Q: What does r2SCAN meta-GGA give for TaMnRhGa [F4̄3m]?
A: The mean Bader charge on tantalum atoms is 1.20 e, the mean Bader charge on manganese atoms is -0.15 e, the mean Bader charge on rhodium atoms is -1.24 e and the mean Bader charge on gallium atoms is 0.19 e.

Task: estimate the r2SCAN meta-GGA result for Ca₃Pt₉B₂As [P3̄m1].
Answer: mean Bader charge on calcium atoms 1.44 e, mean Bader charge on platinum atoms -0.56 e, mean Bader charge on boron atoms 0.28 e and mean Bader charge on arsenic atoms 0.12 e

Q: What does r2SCAN+rVV10 give for Ba₆TeSe₅ [C2/m]?
A: The mean Bader charge on barium atoms is 1.44 e, the mean Bader charge on tellurium atoms is -1.39 e and the mean Bader charge on selenium atoms is -1.44 e.

Q: What does r2SCAN meta-GGA give for WMoCo2P4 [P-6m2]?
A: The mean Bader charge on tungsten atoms is 0.99 e, the mean Bader charge on molybdenum atoms is 0.86 e, the mean Bader charge on cobalt atoms is 0.20 e and the mean Bader charge on phosphorus atoms is -0.57 e.

Task: estimate the r2SCAN meta-GGA result for Dy₂Co₃Si₅ [C2/c].
Answer: mean Bader charge on dysprosium atoms 1.56 e, mean Bader charge on cobalt atoms -0.76 e and mean Bader charge on silicon atoms -0.17 e

Task: estimate the r2SCAN meta-GGA result for Na₂HfSeS₂ [C2/m].
Answer: mean Bader charge on sodium atoms 0.86 e, mean Bader charge on hafnium atoms 2.25 e, mean Bader charge on selenium atoms -1.31 e and mean Bader charge on sulfur atoms -1.33 e

Task: estimate the r2SCAN meta-GGA result for SrNi₂P₄ [I4/mmm].
Answer: mean Bader charge on strontium atoms 1.48 e, mean Bader charge on nickel atoms 0.02 e and mean Bader charge on phosphorus atoms -0.38 e

Q: What does r2SCAN meta-GGA give for GdTl₃ [Pm3̄m]?
A: The mean Bader charge on gadolinium atoms is 1.42 e and the mean Bader charge on thallium atoms is -0.47 e.

Q: What does r2SCAN meta-GGA give for BiPtS [P2₁3]?
A: The mean Bader charge on bismuth atoms is 0.91 e, the mean Bader charge on platinum atoms is -0.29 e and the mean Bader charge on sulfur atoms is -0.61 e.

Task: estimate the r2SCAN meta-GGA result for Hf₄ZnInC₂ [P6̄m2].
Answer: mean Bader charge on hafnium atoms 1.63 e, mean Bader charge on zinc atoms -1.04 e, mean Bader charge on indium atoms -0.93 e and mean Bader charge on carbon atoms -2.28 e

Q: What does r2SCAN meta-GGA give for Y₂Cu₃Ga₅ [Ibam]?
A: The mean Bader charge on yttrium atoms is 1.69 e, the mean Bader charge on copper atoms is -0.60 e and the mean Bader charge on gallium atoms is -0.32 e.

Q: What does r2SCAN+rVV10 give for CsLaMnTe₃ [Cmcm]?
A: The mean Bader charge on cesium atoms is 0.79 e, the mean Bader charge on lanthanum atoms is 1.74 e, the mean Bader charge on manganese atoms is 0.89 e and the mean Bader charge on tellurium atoms is -1.14 e.

Q: What does r2SCAN meta-GGA give for Sr₉Sn₃O₂ [P3̄m1]?
A: The mean Bader charge on strontium atoms is 1.28 e, the mean Bader charge on tin atoms is -2.51 e and the mean Bader charge on oxygen atoms is -1.56 e.

Task: estimate the r2SCAN+rVV10 result for Rb₂Sc₂SnS₆ [C2/m].
Answer: mean Bader charge on rubidium atoms 0.82 e, mean Bader charge on scandium atoms 1.89 e, mean Bader charge on tin atoms 1.73 e and mean Bader charge on sulfur atoms -1.19 e

Task: estimate the r2SCAN meta-GGA result for LaNi₄P₁₂ [Im3̄].
Answer: mean Bader charge on lanthanum atoms 1.63 e, mean Bader charge on nickel atoms 0.18 e and mean Bader charge on phosphorus atoms -0.19 e

Q: What does r2SCAN meta-GGA give for Ba₄YRe₂O₁₂ [R3̄m]?
A: The mean Bader charge on barium atoms is 1.62 e, the mean Bader charge on yttrium atoms is 2.19 e, the mean Bader charge on rhenium atoms is 2.96 e and the mean Bader charge on oxygen atoms is -1.22 e.

Q: What does r2SCAN+rVV10 give for Na₄Ac₃ScS₈ [R3̄m]?
A: The mean Bader charge on sodium atoms is 0.87 e, the mean Bader charge on scandium atoms is 1.92 e, the mean Bader charge on actinium atoms is 2.03 e and the mean Bader charge on sulfur atoms is -1.43 e.

Task: estimate the r2SCAN+rVV10 result for Cs3Mg2Br7 [I4/mmm].
Answer: mean Bader charge on cesium atoms 0.85 e, mean Bader charge on magnesium atoms 1.72 e and mean Bader charge on bromine atoms -0.85 e

Task: estimate the r2SCAN meta-GGA result for PdCu₄Au₃ [Pmma].
Answer: mean Bader charge on palladium atoms -0.22 e, mean Bader charge on copper atoms 0.33 e and mean Bader charge on gold atoms -0.37 e

Q: What does r2SCAN meta-GGA give for Pd₄GaSn₂ [P1]?
A: The mean Bader charge on palladium atoms is -0.44 e, the mean Bader charge on gallium atoms is 0.55 e and the mean Bader charge on tin atoms is 0.61 e.

Q: What does r2SCAN meta-GGA give for Sc2HfZr6 [C2/m]?
A: The mean Bader charge on scandium atoms is 1.13 e, the mean Bader charge on hafnium atoms is -0.68 e and the mean Bader charge on zirconium atoms is -0.25 e.

Q: What does r2SCAN+rVV10 give for LaRuSb₂ [P4/nmm]?
A: The mean Bader charge on lanthanum atoms is 1.53 e, the mean Bader charge on ruthenium atoms is -0.63 e and the mean Bader charge on antimony atoms is -0.45 e.

Q: What does r2SCAN meta-GGA give for Dy₄Rh₇Ge₆ [Im3̄m]?
A: The mean Bader charge on dysprosium atoms is 1.67 e, the mean Bader charge on rhodium atoms is -0.74 e and the mean Bader charge on germanium atoms is -0.25 e.

Task: estimate the r2SCAN meta-GGA result for LaCoRhP2 [I-4m2].
Answer: mean Bader charge on lanthanum atoms 1.57 e, mean Bader charge on cobalt atoms 0.24 e, mean Bader charge on rhodium atoms -0.38 e and mean Bader charge on phosphorus atoms -0.71 e